With r²SCAN on r²SCAN+rVV10 geometries, we obtain for a surface Pt atom (bonded to 9 Pt, and to Mo of the adsorbate; 0.2 Å above the adsorbate-free surface's top heavy atom) beside the adsorbed product of the step MoF6 → MoF5* + F* on adsorbate-free Pt(111) (coverage 0.94 per nm²) (remark: the program warned about the relaxation's electronic state; the product may have lower forms) a net Bader charge of the platinum atom in the ground state of -0.22 e and a QTAIM charge of Pt in the presence of the core hole, including the hole's charge of -0.16 e.